Simulation summary

We ran r2SCAN+SOC on Ca3Ga2Ge2 (Immm, no. 71) and found that its electronic density of states near the Fermi level (within about 0.4 eV) is 0.252 states/eV per atom.